DFT results

We ran r2SCAN (VASP) on In solute atom at an Au lattice site, coherent TB on (111), in Au [#225] (remark: this method missed its lab check) and found that its change in fault energy per 1% of sites, estimated for a dilute random solid solution is -1.3 mJ/m².